1. LiZn2InO4 (I-42m, #121): DFT (PBEsol) K0 104 GPa
2. Zr3Zn2In (P4/mmm, #123): HSE06 hybrid DFT K0 102 GPa